First-principles data

r²SCAN predicts that a neutral vacancy on the Co sublattice in cobalt disilicide (No. 225) (chemical potentials bounded by the elemental phases or spontaneous vacancy formation, competing compounds not considered) (remark: not checked against measurements) has an energy of formation at Co-rich chemical potentials of 2.06 eV and an energy of formation at Si-rich chemical potentials of 0.83 eV. r2SCAN+rVV10//rev-vdW-DF2 predicts that CHOH* dissociation to CH* and OH* on the silicon-terminated hexagonal MoSi2(10-11) surface (remark: the same calculation in rev-vdW-DF2 missed its lab check) has a barrier height from the adsorbed reactant to the transition state of 0.38 eV. ωB97M-V//ωB97X-D3(BJ) predicts that the gas-phase dissociation FeCpCl(CO)2⁺ → FeCp(CO)2 + Cl⁺ (remark: not checked against measurements) has a ΔE_diss(0 K) of 8.46 eV. LDA gives vacancy-compensated Gd-doped Pca2₁ ZrO2, Gd on 6.25% of cation sites and vacancies on 1.56% of O sites ((111) thin film under +2% epitaxial strain, equal biaxial, one Zr30Gd2O63 SQS supercell, single-domain, Cartesian 1 along the longest lattice vector of the polar cell, 3 along +P with fluorite as the zero of polarization) (remark: not checked against measurements) a piezoelectric tensor element e31 of 0.85 C/m2, a piezoelectric tensor element e32 of -1.19 C/m2, a piezoelectric tensor element e15 of 0.11 C/m2 and a piezoelectric tensor element e24 of 1.09 C/m2.